monoclinic ZrO2 (P2_1/c), Hf at the Zr position complexed with Y at the Zr position (Hf_Zr–Y_Zr), charge -1 | r2SCAN meta-GGA (remark: such values missed their lab check) | initial-state O 1s BE shift vs. pristine bulk (one atom, 4.7 Å from defect center): -0.27 eV
monoclinic HfO2 (P21/c), Nb on Hf's site next to interstitial N, charge +2 | r2SCAN meta-GGA (remark: such values missed their lab check) | O 1s binding energy shift from the defect-free crystal in the initial-state approximation, for one atom 1.5 Å from the defect centre (lower value of 2 site types at this distance): 3.00 eV | O 1s BE shift vs. defect-free bulk in the initial-state approximation (single atom 1.5 Å from the defect centre, higher-valued of 2 environments at this distance): 3.11 eV | initial-state O 1s BE shift vs. pristine bulk (one atom, 2.2 Å from defect center): 0.77 eV | initial-state O 1s BE shift vs. pristine bulk (one atom, 2.3 Å from defect center): 0.89 eV | initial-state O 1s BE shift vs. pristine bulk (one atom, 2.4 Å from defect center): 0.76 eV | initial-state O 1s BE shift vs. pristine bulk (one atom, 2.8 Å from defect center): 0.92 eV
HfZrO4 (Pc), Ti at the Hf position complexed with Y at the Hf position (Ti_Hf–Y_Hf), polar orthorhombic phase, Hf and Zr in alternate (001) planes, charge -1 | r2SCAN meta-GGA (remark: such values missed their lab check) | initial-state O 1s BE shift vs. pristine bulk (one atom, 4.1 Å from defect center): -0.27 eV | initial-state O 1s BE shift vs. pristine bulk (one atom, 4.3 Å from defect center): -0.28 eV